DFT results

When the band of the C-H stretch of CH3 bonded to N (the lower in wavenumber of 2 such; one mode per cell) at the reacting site after the step SiMe3(NMe2) → SiMe3* + NMe2* on clean germanium (100) surface with p(2×2) dimer buckling (cell area 1.3 nm²) is calculated with r2SCAN+rVV10 (remark: not checked against measurements; the product may have lower forms), the infrared intensity (per cell, field normal to the surface) is 0.0 km/mol.
When an Al_{As} center in zinc blende AlAs (space group #216) (N↑ − N↓ equivalent to 0 μB at q = +4 and 1 μB at q = +3) is calculated with HSE (remark: one charge is never the lowest (negative U)), the mass-weighted displacement ΔQ between the charge states (+4/+3) is 3.64 amu^½ Å and the largest displacement of an atom between the charge states (+4/+3) is 0.47 Å.
We ran HSE on the S_{O}–H_{i} center in α-quartz SiO2 (charge 0, spin 1/2, about C1 symmetry, nucleus: S with 2 Si at 2.08 to 2.09 Å and 1 H at 2.21 Å, part of the defect, 2.21 Å from the atom with the most spin) (remark: this charge is never the stable one; the sign means little, as η is near 1) and found that its quadrupole coupling eQVzz/h of ³³S is -16.7 MHz and its field-gradient asymmetry η is 0.99.
We ran harmonic transition-state theory on r2SCAN+rVV10//rev-vdW-DF2 on CH3CH2I* → C2H5* + I* on Ir(111) precovered with 7.8 Cl/nm² (surface cell area 1.03 nm²) (remark: the same calculation in rev-vdW-DF2 missed its lab check on clean surfaces' barriers; the barrier may be too high, as the path starts above the reactants' lowest state; the layer rearranges into a higher form than its reference, and a lower one may exist; the search may have missed a lower arrangement of the layer; a lower path, on which other bonds change too, may exist) and found that its log10 of the forward rate constant in s⁻¹ (200 °C) is -6.3, its log10 of the forward rate constant in s⁻¹ (300 °C) is -2.9, its log10 of the forward rate constant in s⁻¹ (400 °C) is -0.5 and its log10 of the reaction probability per collision from the gas (300 °C, if the layer doesn't block it) is -15.0.
When the insertion WO2Cl2(g) + GeH2(g) → WO2(GeH2Cl)Cl(g) is calculated with r2SCAN-D4//ωB97X-D3(BJ) (remark: the same calculation in ωB97M-V missed its lab check on transition metals' reaction enthalpies), the reaction enthalpy at 298 K is -133.8 kJ/mol.
When an isolated C adatom on Al(100) is calculated with r2SCAN+rVV10, the distance to the nearest Al atom (at the easiest hop's saddle) is 1.91 Å, the height above the clean surface's outermost atom (at the easiest hop's saddle) is -0.58 Å and the magnitude of its Hirshfeld spin moment (at the easiest hop's saddle) is 0.00 μB.
We ran LAK on r2SCAN geometries on an O atom (neighbours Ga at 1.94 Å (which has 4 O), Ga at 2.12 Å (5 O), In at 2.15 Å (6 O), In at 2.30 Å (4 O); 2.18 Å from the defect) at an O vacancy with one H 3.5 Å away (charge -1; as H on metal; the missing O was bonded to 1 In and 2 Ga; the metals nearest to the vacant site are In at 1.5 Å, Ga at 1.7 Å, In at 2.6 Å, Ga at 2.9 Å and Ga at 3.2 Å) in In-Ga-Zn oxide (amorphous, 1:2:1 metal atomic ratio) (remark: such values missed their lab check; a learned potential made the glass; metals trap two of the electrons, and in HSE06 such forms are almost never as stable as charge +1) and found that its quadrupole coupling C_Q of ¹⁷O is 0.99 MHz and its field-gradient asymmetry η is 0.61.
When a near-interface P–H complex (P on the Si site) in Si4O5N2/Si(001) (located in Si, interface 1 at a distance of 1.0 Å) is calculated with HISS (remark: one site in one model; the same calculation in HSE06 missed its lab check), the transition level above valence band of Si (+2/0) is 0.27 eV.
We ran r2SCAN+rVV10//rev-vdW-DF2 on MoF6* → MoF5* + F* on Mo(110) already carrying 3.6 × 10¹⁴ CH3/cm² (surface cell area 1.12 nm²) (remark: the same calculation in rev-vdW-DF2 missed its lab check on clean surfaces' barriers; any barrier to entering the layer is left out; the saddle is mainly another motion than the bond's breaking; further bonds break past the saddle) and found that its energy of the transition state relative to the gas-phase reactant is -3.07 eV.
We ran r²SCAN on I bound to the Al vacancy in AlNi (space group #221) (I coordination: 8 Ni + 6 Al, vacancy E_f included, I ref.: HI with H2 evolved, Al ref.: pure element) (remark: not checked against measurements) and found that its solution energy (without zero-point energy) is 5.37 eV and its solution energy (with zero-point energy) is 5.39 eV.
When a Si atom (bonded to 3 O at 1.59 to 1.71 Å and 1 N at 1.73 Å; 3.1 Å from the defect's centre; 0.9 Å into the amorphous SiO2 from the interface) at a Ga dangling bond (backed by three N) with added H (charge +2; 0.3 Å into the amorphous SiO2 from the interface) in a stack of SiO2 on (1-100)-oriented GaN is calculated with r2SCAN ΔSCF on HSE06 geometries (remark: atoms' shifts narrowly missed their lab check; one small model of the interface; the passivant doesn't stay bonded at the defect; a bond of the stack has broken; the defect has rebonded away from its first site; the frozen core made Si's shifts 12% too large in test molecules), the core-level Si 2p binding-energy shift (relative to the mean line inside the amorphous SiO2 without the defect) is 1.29 eV.
We ran r2SCAN+rVV10 on one Se atom on free-standing graphene with a divacancy whose 4 rim atoms are replaced by O (at the transition state for passing through) (remark: bonds of the sheet break open) and found that its net spin moment is 0.00 μB.